Within r2SCAN+rVV10, a neutral P atom on Si's site in clean Si(001)-(2×1) surface with P as the topmost atomic layer (surface supercell of 2.36 nm²) is found to have a mean length of the P atom's bonds to the host (in the ninth atomic layer) of 2.35 Å.